Simulation summary

Crystal & System & Functional & Remark & Core-level Mo 3d5/2 binding energy (from the Fermi level, calibrated to one measured line) [eV] & Core-level Mo 3d5/2 binding-energy shift (relative to the substrate's own line) [eV] & Initial-state part of the Mo 3d5/2 shift (relative to the substrate's own line) [eV] & Final-state (screening) part of the Mo 3d5/2 shift (relative to the substrate's own line) [eV] \\
\hline
bare Mo(110) surface & surface Mo atom (bonded to 10 Mo, and to N of the adsorbate; 0.1 Å above the adsorbate-free surface's top heavy atom) beside intact adsorbed SiMe3(NMe2), coverage 0.89 per nm² & r2SCAN ΔSCF on r2SCAN+rVV10 geometries & its lab check passed, but had no case like this; at best metastable, as a reacted form is lower & 227.80 & -0.09 & 0.07 & -0.16 \\